DFT results

With hybrid DFT (HSE06), we obtain for In substituting for Sn in PdAuSn4 (P4/mmm) (1 in 16) (remark: doubtful: it includes the strain energy of another functional's geometry) a substitution energy of -0.34 eV.
Calculations on the point defect Bi(P) in orthorhombic silver thiophosphate (Pmn2₁, No. 31) (site fraction 1/4) with DFT (LDA) (remark: doubtful: it includes the strain energy of another functional's geometry) yield a substitution energy of 1.92 eV.
Calculations on the point defect Ta(Sc) (site 1 of 3) in monoclinic scandium indium bismuth oxide Sc₄InBiO (P2₁/m, No. 11) (site fraction 1/16) with DFT (r2SCAN) yield a substitution energy of 2.76 eV.
With DFT (PBEsol), we obtain for Cd substituting for Ga in Ba2Au6ZnGa (R-3m) (1 in 4) a substitution energy of 1.07 eV.
Calculations on the point defect Si(Ge) in tetragonal scandium iron germanide ScFeGe (I4/mmm, No. 139) (site fraction 1/10) with DFT (r2SCAN) (remark: doubtful: it relaxed to a cell whose proportions differ from the given one's by over 8%) yield a substitution energy of -0.04 eV.
Calculations on Mg substituting for Mn in Mn3Al9Si (P63/mmc) (1 in 6) with PET-OMat-S (machine-learned potential) yield a substitution energy of 2.25 eV.
With DFT (r2SCAN), we obtain for the point defect In(Ga) (next to 4 N) in rhombohedral Ga₂NP (R3m, No. 160) (site fraction 1/16) a substitution energy of 0.31 eV.
Calculations on the point defect Au(Sc) in CrB-type scandium monosilicide (site fraction 1/14) with MS0 (remark: doubtful: it includes the strain energy of another functional's geometry) yield a substitution energy of 2.12 eV.
With r2SCAN+SOC, we obtain for the point defect Al(Ge) (next to 4 Sn) in tetragonal tin germanide SnGe₂ (I4̄m2, No. 119) (site fraction 1/20) (remark: doubtful: it includes the strain energy of another functional's geometry) a substitution energy of 0.44 eV.
With DFT (PBEsol), we obtain for Zn substituting for Cu in YbCuSb (P63/mmc) (1 in 8) a substitution energy of 0.41 eV.
With DFT (r2SCAN), we obtain for the point defect Pd(Mo) in epsilon-molybdenum trioxide (site fraction 1/8) (remark: doubtful: it includes the strain energy of another functional's geometry) a substitution energy of 10.11 eV.
Calculations on the point defect Hg(Li) in rhombohedral LiLuC₂O₆ (R3̄, No. 148) (site fraction 1/4) with DFT (r2SCAN) yield a substitution energy of 5.63 eV.